DFT results

According to r2SCAN+SOC, neutral Vac(Ir) (site 2 of 3) in In3Ir5 (space group Cmmm) (supercell size: 32 atoms, chemical potential limit: In-rich) (remark: doubtful: it includes the strain energy of another functional's geometry) has a formation energy of 0.39 eV.

According to WC, Sb(In) (site 1 of 2) in monoclinic VInO4 (space group C2/m) (1 out of 4) (remark: doubtful: it includes the strain energy of another functional's geometry) has a substitution energy of 1.44 eV.